KH3Se2O6 (Pbcn): theory against experiment

Formation energy. Calculations give -1.051 eV/atom with PBE0, -0.962 eV/atom with revTPSS, -1.1 eV/atom with r2SCAN, -1.05 eV/atom with HSE06, -1.131 eV/atom with SCAN, -1.088 eV/atom with r2SCANh, -1.041 eV/atom with MS2, -1.053 eV/atom with PBE, -1.011 eV/atom with BEEF-vdW, -1.125 eV/atom with LAK, -1.119 eV/atom with r2SCAN+D4, -1.318 eV/atom with LDA, -1.113 eV/atom with HSEsol and -1.126 eV/atom with PBEsol. Experiment gives -1329.1 kJ/mol, or -1.1479 eV/atom (formation enthalpy, polycrystal, 298.15 K, solution calorimetry).

Band gap. Calculations give 7.99 eV with DD-r2SCANH with spin-orbit coupling, on the r2SCAN+rVV10 structure, 6.28 eV with HSE06+D3, 7.24 eV with PBE0, 6.09 eV with r2SCANh, 4.31 eV with LDA, 4.55 eV with PBEsol, 7.58 eV with an optimally tuned hybrid with spin-orbit coupling, on the r2SCAN+rVV10 structure, 5.09 eV with r2SCAN+D3, 6.85 eV with HISS, on the r2SCAN+rVV10 structure, 7.13 eV with r2SCAN0, on the r2SCAN+rVV10 structure, 4.68 eV with PBE, 5.15 eV with r2SCAN, 6.44 eV with HSE06 and 5.15 eV with LAK. Measurements give 4.88 eV (optical gap, single crystal, 293 K, optical absorption edge).

Density. Calculations give 3.25 g/cm³ with r2SCAN+rVV10. Measurements give 3.08 g/cm³ (I, 298 K, X-ray) and 3.01 g/cm³ (I, 298 K).